* Y-Ni-Pt-Ga compound Y2Ni3PtGa4 [No. 115]: DFT (r2SCAN) distance between the nearest nickel and gallium atoms 2.33 Å, distance between the nearest platinum and gallium atoms 2.47 Å, distance between the nearest yttrium and nickel atoms 3.04 Å
* V-Cr compound V3Cr5 [No. 65]: DFT (r2SCAN) distance between the nearest vanadium and chromium atoms 2.53 Å, shortest Cr–Cr bond length 2.55 Å